SnReSe4 (space group P-3m1) was studied in PBE+D3(BJ), where its electronic density of states near the Fermi level (within about 0.4 eV) equals 0.500 states/eV per atom.

C14 TaMn₂ was studied in LAK, where its electronic density of states near the Fermi level (within about 0.4 eV) equals 0.728 states/eV per atom and its spin polarization near the Fermi level equals 35.60 %.

Within PBEsol, the silver indium antimonide Ag₅In₃Sb₄ (space group Pmm2) (-1.6% isotropic strain within the (001) plane) is found to have an electronic density of states near the Fermi level (within about 0.4 eV) of 0.383 states/eV per atom, an E(ε) − E(0) of 3.023 meV atom⁻¹ and an average in-plane stress (tensile positive) of -1.207 GPa.

Within GFN1-xTB (tight binding), SbB₅P₆ (space group Amm2) is found to have an electronic density of states near the Fermi level (within about 0.4 eV) of 0.231 states/eV per atom.

Fe3O4 (space group Fd-3m) (+0.8% biaxial strain in the (110) plane) was studied in TPSS (remark: not the ground state), where its electronic density of states near the Fermi level (within about 0.4 eV) equals 0.705 states/eV per atom, its spin polarization near the Fermi level equals -96.07 % and its highest spin moment of any atom equals 3.496 Bohr magnetons. As measured, unstrained Fe3O4 (Fd-3m) has an ordered moment of 3.82 μB (for Fe, A site, polarized neutron diffraction).

Within rev-vdW-DF2, WGe₂SiO₈ (space group Imm2) (under 4 GPa) is found to have an electronic density of states near the Fermi level (within about 0.4 eV) of 0.198 states/eV per atom.

RuCo3Si8 (space group R-3m) (at 4 GPa) was studied in LDA, where its electronic density of states near the Fermi level (within about 0.4 eV) equals 0.335 states/eV per atom.

Within PBEsol, ordered Si₀.₅Ge₀.₂₅Sn₀.₂₅ (space group Cm) (+0.5% isotropic strain within the (001) plane) is found to have an electronic density of states near the Fermi level (within about 0.4 eV) of 0.096 states/eV per atom, an E(ε) − E(0) of 0.508 meV atom⁻¹ and an average in-plane stress (tensile positive) of 0.803 GPa.

Within r²SCAN, the titanium molybdenum nitride TiMoN (space group C2) is found to have an electronic density of states near the Fermi level (within about 0.4 eV) of 0.541 states/eV per atom and an energy relative to the ordered Imma structure of -5.039 meV atom⁻¹.

W5MoN6 (space group P-6m2) (at 5 GPa) was studied in LDA, where its electronic density of states near the Fermi level (within about 0.4 eV) equals 0.488 states/eV per atom.

Within LDA, the tungsten niobium vanadium oxide WNbV₂O₈ (space group Cmmm) (remark: doubtful) is found to have an electronic density of states near the Fermi level (within about 0.4 eV) of 0.600 states/eV per atom, a spin polarization near the Fermi level of 10.20 % and a highest spin moment of any atom of 0.616 Bohr magnetons.

ordered Sn₀.₂₅Ge₀.₃₇₅Si₀.₃₇₅ (space group Cm) (under uniaxial strain of +2.4% in the [100] direction) was studied in LDA, where its electronic density of states near the Fermi level (within about 0.4 eV) equals 0.065 states/eV per atom.